First-principles data

compound, system, theory, remark, "local moment on the Mg atom (charge +1, in its PAW sphere) [μB]", "local moment on the Mg atom (charge -1, in its PAW sphere) [μB]"
rutile SnO2, substitutional magnesium impurity at the tin site, r²SCAN, the spin is unsure; this charge state isn't settled, 0.00, 0.00